PBEsol gives CeCoAl4 (No. 63) a density of 4.964 g/cm³, a mean distance to the nearest neighbour of 2.543 Å, a lattice constant a of 4.041 Å, a lattice constant b of 15.39 Å, a lattice constant c of 6.604 Å and a mean distance from the Ce site to its 15 nearest neighbours of 3.157 Å.